DFT results

At the B2GP-PLYP-D3(BJ)//ωB97X-D3(BJ) level, the gas-phase ion-pair formation e⁻ + TaCl4(SMe) → TaCl4⁺ + SMe⁻ + e⁻ (remark: not checked against measurements) shows a thermochemical threshold at 0 K of 8.23 eV.
According to transition-state theory on r²SCAN+rVV10, HfCl4 adsorbed on a full inhibitor layer of 2,2,6,6-tetramethyl-3,5-heptanedione (enol) (bound by Hthd → C11H19O2* + ½ H2; 1.3 per nm²) on pristine Cu(111) (lateral cell area: 1.48 nm²) (remark: not checked against measurements; the inhibitors move aside, over an unknown barrier; with estimated vibrations) has an Arrhenius activation energy for molecular desorption (250 °C) of 0.43 eV, a log₁₀ of the Arrhenius prefactor for desorption of the intact molecule, in s⁻¹, at 250 °C of 16.5, a common logarithm of k$_{des}$ in s⁻¹ for the molecularly adsorbed species leaving intact at 150 °C of 11.3, a common logarithm of k$_{des}$ in s⁻¹ for the molecularly adsorbed species leaving intact at 250 °C of 12.3 and a common logarithm of k$_{des}$ in s⁻¹ for the molecularly adsorbed species leaving intact at 350 °C of 13.0.
According to LAK on r²SCAN geometries, a Zn atom (neighbours O at 2.00, 2.09, 2.09 and 2.17 Å; H at 1.71 Å; nearest metal In at 3.01 Å; 1.71 Å from the defect) at an O vacancy holding two H (charge 0; as two H on metals; the missing O was bonded to 2 Ga and 1 Zn; nearest metals Ga at 1.9 Å, Zn at 2.1 Å, Ga at 2.5 Å, Ga at 3.1 Å and Zn at 3.4 Å) in amorphous InGaZnO4 (remark: such values missed their lab check; a learned potential made the glass) has a ⁶⁷Zn NMR quadrupolar coupling parameter C_Q of 15.2 MHz and an asymmetry parameter of the nuclear quadrupole interaction of 0.75.
According to LAK on r²SCAN geometries, an O atom (bonded to 1 In, 2 Ga and 1 Zn at 1.90 to 2.50 Å) in amorphous InGaZnO_x (In/Ga/Zn molar ratio 2/3/1) (quenched, defect-free, sample ID 1) (remark: such values missed their lab check; a learned potential made the glass) has a C_Q(¹⁷O) of 3.23 MHz.
At the transition-state theory on rev-vdW-DF2//r²SCAN+rVV10 level, the reaction O-H* + Ru(EtCp)2 → O-Ru(EtCp)* + EtCpH (Ru(EtCp)2 = bis(ethylcyclopentadienyl)ruthenium) at a full inhibitor layer of bis(dimethylamino)dimethylsilane (bound by SiMe2(NMe2)2 + H* → SiC4H12N* + C2H7N; 3.1 per nm²), less one molecule per cell, on amorphous Ta2O5 with 4.7 OH per nm² (1.27 nm² cell, gas at 10 Pa) (remark: not checked against measurements; no saddle was found; one patch of a glass that a learned potential made; the products lie above the transition state; the slab has a lower form; with estimated vibrations) shows a lg of the reactive collision probability at the surface at 250 °C of -20.3.
At the r²SCAN+rVV10 level, the band of the O-H stretch of weakly hydrogen-bonded OH bonded to Si (2 modes per cell) at the reacting site before the step O-H* + HfCl4 → O-HfCl3* + HCl on α-cristobalite SiO$_{2}$(101) surface with 4.9 single silanol groups per nm² (lateral cell size 1.6 nm²) shows an average length of the bonds undergoing the stretching vibration of 0.968 Å, a Cartesian spring constant between the bonded atoms along the internuclear axis of 47.1 eV/Å² and a d$_{HB}$(H···O) of 2.30 Å.
At the r²SCAN + SOC + Boltzmann transport with a constant mean free path level, orthorhombic YPd$_{2}$Ga intermetallic (#62) (r2SCAN-relaxed structure, c < b < a) (remark: the same calculation in r2SCAN missed its lab check) shows an ordinary low-field Hall coefficient R$_{H}$ for B ∥ a at 295 K (negative for electrons) of 1.60 ×10⁻¹⁰ m³/C, an ordinary Hall coefficient for B ∥ b and ω$_{cτ}$ ≪ 1 at 295 K (R$_{H}$ < 0 for electrons) of 3.56 ×10⁻¹⁰ m³/C, an initial slope dρ_H/dB of the ordinary Hall resistivity at 295 K for B ∥ c (negative if electron-like) of 4.10 ×10⁻¹⁰ m³/C and an ordinary Hall coefficient R$_{0}$ in the weak-field limit at 295 K, averaged over directions (negative for electron-like carriers) of 3.09 ×10⁻¹⁰ m³/C.
According to B3LYP-D4/C-PCM, the transition state in the aqueous cleavage of the Si-O bond of Si(CH3)2(OH)-OSi(OH)3 (a cluster model of a low-k organosilicate) by HF2⁻ (3 further explicit waters, etchant at 1 mol/L, direct path with no adduct; at this point: Si-F forms, Si-O breaks and H transfer) has a Si–O(leaving group) distance of 1.753 Å, a magnitude of the imaginary vibrational frequency of 155 1/cm, a d(Si–F) of the forming bond of 2.373 Å and an angle between the forming bond and the leaving-group bond of 169 °.
At the scalar-relativistic r²SCAN level, an isolated pair of neutral Ba and La atoms (lowest electronic state found, positive if the La end is positive) shows an electric dipole moment at an internuclear distance of 0.35 Å of -0.02 D, an electric dipole moment at an internuclear distance of 0.4 Å of -0.44 D, an electric dipole moment at an internuclear distance of 0.45 Å of -0.49 D, an electric dipole moment at an internuclear distance of 0.5 Å of -0.90 D, an electric dipole moment at an internuclear distance of 0.6 Å of -0.26 D and an electric dipole moment at an internuclear distance of 0.7 Å of -0.14 D.
At the r²SCAN+rVV10 level, a Ce dopant on a B site (Ce$_\text{B}$) in h-BN (#194) shows a d$_{NN}$(Ce–N) at q = +1 of 2.11 Å, a distance of the Ce atom from the lattice site, charge +1 of 1.09 Å, a d$_{NN}$(Ce–N) at q = 0 of 2.21 Å, a distance of the Ce atom from the lattice site, charge 0 of 1.13 Å, a d$_{NN}$(Ce–N) at q = -1 of 2.22 Å and a distance of the Ce atom from the lattice site, charge -1 of 1.20 Å.
According to HSE06 on r²SCAN+rVV10 geometries, an unsupported 8-cation-layer HfO$_{2}$ (011) slab cleaved from the monoclinic P21/c phase (with 1 NH in place of 1 O per face in a 37 Å² surface unit cell) (remark: not checked against measurements; sensitive to the arrangement of H) has an absolute vacuum-level difference between the two surfaces of 0.01 eV and an ionisation potential shift relative to the clean slab (measured from the bulk valence band maximum, averaged over the two faces) of 0.04 eV.
At the PBEsol on r²SCAN+rVV10 geometries level, N-for-O substitution at the (100)-plane 180° ferroelectric domain wall in o-phase (Pca2_1) Hf$_{0.5}$Zr$_{0.5}$O$_{2}$ (with the tetragonal pattern reversed and the polar layers in register, cations ordered in planes that alternate along c, charge -1, defect at (0.25, 0.75, 0.25) of the non-polar parent's cell, 3-fold O site, one defect per 51 Å² of wall, wall moving with oxygen crossing the cation plane) (remark: not checked against measurements) shows a pristine-wall migration barrier for the same area of wall of 0.116 eV.
At the HSE06 hybrid DFT level, an undercoordinated Si atom with three Si neighbours near the interface of a La-doped HfO$_{2}$/SiO$_{2}$ stack on Si(001) (at a depth of 0.7 Å in Si, measured from interface 1 between its upper (001) face and SiO$_{2}$) (remark: one site in one model) shows a total spin magnetisation in charge state +1 of 0.00 μB, a length of the shortest bond formed by the Si atom, with Si, in the +1 charge state of 2.283 Å and an IAO partial charge on Si (charge state +1) of 0.24 e.
At the ωB97M-V/SMD//B3LYP-D4 level, the aqueous cleavage of the Zn-O bond of Zn(OH)(H2O)2-OGa(OH)2(H2O) (a cluster model of an oxide of In, Ga, Zn or Sn, such as IGZO or ITO) by H3PO4 (3 further explicit waters, etchant at 1 mol/L, a path on which the metal first binds the new group) (remark: this method missed its lab check; the metal has fewer neighbors than in many solids, so may react far more easily than its film; the metal may hold too few waters; ωB97M-V's barriers on metals are below measured ones; forms with a further bridge, which can be much lower, were left out) shows a gas-phase electronic component of the free-energy barrier at 25 °C of 36.4 kJ mol⁻¹, a continuum solvation correction ΔΔG_solv to the free-energy barrier at 25 °C of -9.6 kJ mol⁻¹, a zero-point correction to the Gibbs free energy barrier at 25 °C of -6.6 kJ mol⁻¹, a thermal correction to ΔH‡ at 25 °C (ZPE not included) of -1.6 kJ mol⁻¹ and an entropic contribution (−TΔS‡) to the Gibbs free energy of activation at 25 °C of 1.3 kJ mol⁻¹.
According to B2GP-PLYP-D3(BJ)//ωB97X-D3(BJ), Cl⁻ production by DEA to gas-phase SnCl$_{2}$(C$_{2}$H$_{4}$) with SnCl(C$_{2}$H$_{4}$) as the neutral fragment (remark: not checked against measurements) has a thermochemical threshold at 0 K of 0.24 eV.
According to optB88-vdW//rev-vdW-DF2, Al(CH$_{3}$)Cl(a) → AlCl(a) + CH$_{3}$(a), RhAl(110), Al/Rh termination (remark: the same calculation in rev-vdW-DF2 missed its lab check) has an activation barrier relative to the adsorbed reactant of 0.50 eV.